Computed values

optB88-vdW//rev-vdW-DF2 gives the reaction Ni(tmeda)(C2H5)Cl* → Ni(tmeda)Cl* + C2H5* on Al-terminated NiAl(100) (tmeda: tetramethylethylenediamine) (remark: the same calculation in rev-vdW-DF2 missed its lab check; a bond is so stretched that an adsorbate may be little more than its pieces; a pose with a barely broken bond is lower; no saddle, as the path falls straight to the products) an energy of the proposed path's top above the adsorbed reactant of 0.03 eV.

optB88-vdW//rev-vdW-DF2 predicts that the bond scission step ScBr3* → ScBr2* + Br* on the Al/Sc-terminated (111) facet of Al3Sc at an initial coverage of 10.3 H* per nm² (lateral cell area: 1.16 nm²) (remark: the same calculation in rev-vdW-DF2 missed its lab check on clean surfaces' barriers; the barrier may be too high, as the path starts above the reactants' lowest state; no saddle was found on the path) has an energy of the proposed path's top above the adsorbed reactant of 1.06 eV, an energy of the proposed path's top relative to the gas-phase reactant of -1.73 eV and an energy of the proposed path's top less that on the clean surface, both relative to the gas of 0.75 eV.